Computed values

crystal & case & method & remark & Lu 4d binding energy minus that of lutetium substituting for hafnium in charge state -1 [eV] \\
\hline
baddeleyite-type hafnium(IV) oxide & Lu_Hf-Ta_Hf associate, charge 0, atom: Lu with 7 O at 2.14 to 2.31 Å, part of the defect & HSE06 ΔSCF on r2SCAN geometries & such values missed their lab check, which had only other elements & 0.30 \\